1. Cr3CsF10 in Fm-3m: PBE+U a-axis lattice constant 11.01 Å
2. M'-type TaYO4, -2.25% biaxial strain in the (001) plane, other dimensions held: DFT (PBE) electron effective mass m* 1.74 m_e
3. In2AsN in P-4m2, -2% biaxial strain in the (001) plane: DFT (PBEsol) calculated bandgap 0.00 eV
4. GaB2As3 in Imm2: revPBE volume per atom 17.3 Å^3/atom